Computed values

| Formula | Symmetry | Theory | Remark | Result |
|---|---|---|---|---|
| Co12InMnSn6ZnZr7 | Imm2, No. 44 | r2SCAN meta-GGA | the magnetic order is undecided | highest magnetic moment on any atom 3.31 μ_B; volume magnetization μ0M 0.00 T; magnitude of the spin polarization at the Fermi level 0.00 %; min(E_non-FM) − EFM -2 meV per magnetic atom |
| MoO6Sc3 | R-3, No. 148 | r2SCAN+U | - | highest magnetic moment on any atom 1.74 μ_B; volume magnetization μ0M 0.00 T; min(E_non-FM) − EFM -2 meV per magnetic atom |